crystal, system, method, remark, base-10 logarithm of the Arrhenius A factor for reaction from the adsorbed precursor state in s⁻¹ at 250 °C, "log k (base 10, k in s⁻¹) for the surface reaction from the adsorbed state at 250 °C"
amorphous SiO2 surface bearing 4.1 OH groups per nm², "reaction [C2H3O2]* + Hf(OiPr)4 → OiPr* + [C2H3O2]Hf(OiPr)3 (Hf(OiPr)4 = tetraisopropoxohafnium) at a full inhibitor layer of acetic acid (bound by AcOH + OH* → C2H3O2* + H2O; 3.4 per nm²), 1.45 nm² supercell, gas pressure 10 Pa", transition-state theory on r2SCAN+rVV10, not checked against measurements; an unconfirmed saddle; one patch of a glass that a learned potential made; the slab has a lower form; with estimated vibrations, 13.1, 5.3